Simulation summary

r²SCAN+rVV10 run on PbO (Cmcm), (010) facet finished: surface energy σ = 0.16 J m⁻²
DFT-PBEsol run on LiAcBi (P-6m2), (11-22) surface finished: surface energy σ = 0.79 J m⁻²
DFT (r2SCAN) run on Tb2V2O7 (Fd-3m), (111) facet finished: surface energy σ = 0.91 J m⁻²
DFT (r2SCAN) run on RbLuMgS3 (Cmcm), (130) surface finished: surface energy σ = 0.43 J m⁻²
DFT (r2SCAN) run on LaY2Ge4 (Immm), (001) facet finished: surface energy σ = 0.86 J m⁻²
DFT (r2SCAN) run on Hf2TaMn3 (P-3m1), (01-12) surface finished: surface energy σ = 1.95 J m⁻²
DFT (r2SCAN) run on Mo3Al8 (C2/m), (10-1) facet finished: surface energy σ = 2.04 J m⁻²
DFT (r2SCAN) run on Be2GeSiAs4 (I-4), (114) surface (remark: may be polar) finished: surface energy σ = 1.07 J m⁻²
DFT (r2SCAN) run on Ga3O3N (R-3m), (02-21) facet finished: surface energy σ = 1.66 J m⁻²
DFT (r2SCAN) run on Ta5Ga3 (I4/mcm), (101) facet finished: surface energy σ = 2.40 J m⁻²
r²SCAN+rVV10 run on Si2BAs (I-42d), (211) surface (remark: may be polar) finished: surface energy σ = 1.75 J m⁻²
DFT (r2SCAN) run on Mn6CoOs (Cmmm), (311) surface finished: surface energy σ = 2.29 J m⁻²
r²SCAN+U run on Ba2CrTaO6 (P63/mmc), (10-10) surface finished: surface energy σ = 1.33 J m⁻²
DFT (r2SCAN) run on Tl2SnO3 (Pnma), (101) facet finished: surface energy σ = 0.25 J m⁻²
r²SCAN+rVV10 run on C6O3N6 (P212121), (011) facet (remark: perhaps lowered by a distortion) finished: surface energy σ = 0.09 J m⁻²
DFT (r2SCAN) run on Mn6Si2B (P-62m), (21-30) facet finished: surface energy σ = 2.07 J m⁻²
DFT (r2SCAN) run on Sr2Rh2Cu15 (R-3m), (11-20) facet finished: surface energy σ = 1.35 J m⁻²
DFT (r2SCAN) run on β-LiErO2, (110) facet finished: surface energy σ = 1.01 J m⁻²
DFT (r2SCAN) run on Lu2TiO5 (Cmcm), (100) facet finished: surface energy σ = 0.86 J m⁻²
r²SCAN+rVV10 run on C2F4 (P21/c), (101) surface finished: surface energy σ = 0.14 J m⁻²
r²SCAN+rVV10 run on BaZn2O3 (Immm), (011) surface finished: surface energy σ = 1.02 J m⁻²
DFT (r2SCAN) run on La2Ag3Zn (Cm), (11-2) facet finished: surface energy σ = 0.87 J m⁻²
DFT (r2SCAN) run on GeSb12O20 (I23), (110) facet finished: surface energy σ = 0.45 J m⁻²
DFT (r2SCAN) run on Sm3MnAlS7 (P63), (10-10) facet finished: surface energy σ = 0.74 J m⁻²
DFT-PBEsol run on ScNi2Al (Fm-3m), (111) facet, no spin finished: surface energy σ = 1.93 J m⁻²
DFT (r2SCAN) run on chalcopyrite ZnSnAs2 (I-42d), (110) facet finished: surface energy σ = 0.67 J m⁻²
DFT (r2SCAN) run on Ag2SiS3 (Cc), (010) facet finished: surface energy σ = 0.40 J m⁻²
DFT (r2SCAN) run on Sr2HfO4 (P42/ncm), (001) facet finished: surface energy σ = 0.87 J m⁻²
DFT (r2SCAN) run on infinite-layer SrFeO2 (P4/mmm), (102) facet finished: surface energy σ = 1.06 J m⁻²
DFT (r2SCAN) run on KHf4Se8 (R-3m), (0001) surface finished: surface energy σ = 0.12 J m⁻²
DFT (r2SCAN) run on YHf3N4 (P63/mmc), (10-16) facet finished: surface energy σ = 2.04 J m⁻²
DFT (r2SCAN) run on Ca2Pd3Sb4 (I4/mmm), (001) facet finished: surface energy σ = 0.46 J m⁻²